First-principles data

[r2SCAN] Ca₅Au₃ (space group I4/mcm): bulk modulus B = 42 GPa
[r2SCAN] CoSb2-type IrN₂: bulk modulus B = 367 GPa; vs experiment: bulk modulus 428 GPa
[r2SCAN] Ru2Si (space group C2/m): bulk modulus B = 285 GPa
[r2SCAN+rVV10] CaY₂O₂ (space group I4/mmm): bulk modulus B = 44 GPa
[r2SCAN] LaMg2Ir (space group Cmcm): bulk modulus B = 63 GPa
[r2SCAN] MgHf₂Sn (space group P4/mmm): bulk modulus B = 97 GPa
[r2SCAN] ScZr₃Ir₄ (space group Pmmm): bulk modulus B = 196 GPa
[r2SCAN+U+rVV10] CdMnBr₄ (space group R3̄m): bulk modulus B = 22 GPa
[r2SCAN] SrCrMnP₂ (space group I4̄m2): bulk modulus B = 59 GPa
[r2SCAN] Ba₂HfRuO₆ (space group Fm3̄m): bulk modulus B = 176 GPa
[r2SCAN] Ba₂PdO₂F₂ (space group I4/mmm): bulk modulus B = 90 GPa
[r2SCAN] Ti4Pd2Zn5 (space group P2/m): bulk modulus B = 120 GPa
[r2SCAN] ScGeNbO6 (space group P42nm): bulk modulus B = 217 GPa
[r2SCAN] SnP₂O₇ (space group P2₁/c): bulk modulus B = 45 GPa
[r2SCAN] Ni₆InTe₂ (space group I4mm): bulk modulus B = 119 GPa
[r2SCAN] Sr2Mg17 (space group P63/mmc): bulk modulus B = 34 GPa
[r2SCAN] V6RuIr (space group Amm2): bulk modulus B = 247 GPa
[r2SCAN] Mg₃Rh₄Sb (space group R3̄m): bulk modulus B = 147 GPa
[r2SCAN] CuCrHfS₄ (space group Imma): bulk modulus B = 92 GPa
[r2SCAN] Hf₂AuIn (space group P4/mmm): bulk modulus B = 125 GPa
[r2SCAN] YHf₃N₄ (space group P6₃/mmc): bulk modulus B = 243 GPa
[r2SCAN] CaIr₂Al₃ (space group Cmcm): bulk modulus B = 108 GPa
[r2SCAN] V₂Rh₃Pt₃ (space group Pm): bulk modulus B = 259 GPa
[r2SCAN] YZrGa₆ (space group P4/mmm): bulk modulus B = 87 GPa